DFT results

amorphous SiO2 with 4.1 OH per nm², reaction [C4H9O3P]H* + Hf(MeCp)2Me(OMe) → [C4H9O3P]Hf(MeCp)2(OMe)* + CH4 (Hf(MeCp)2Me(OMe) = methoxo(methyl)bis(methylcyclopentadienyl)hafnium) at a full inhibitor layer of butylphosphonic acid (bound by BuPO3H2 + OH* → PC4H10O3* + H2O; 3.4 per nm²), 1.45 nm² cell, gas at 10 Pa / transition-state theory on optB88-vdW//r2SCAN+rVV10 (remark: not checked against measurements; a spectator ligand has slipped on or left its metal; from a constrained structure, not a true saddle; one patch of a glass that a learned potential made; the separated products may be too high; the slab has a lower form; the top may be a constrained point on the way into the layer; with estimated vibrations) / log10 of the site-normalized net reaction rate in s⁻¹ at 150 °C, with competing channels neglected -7.1 / log10 of the site-normalized net reaction rate in s⁻¹ at 250 °C, with competing channels neglected -6.4 / log10 of the site-normalized net reaction rate in s⁻¹ at 350 °C, with competing channels neglected -6.0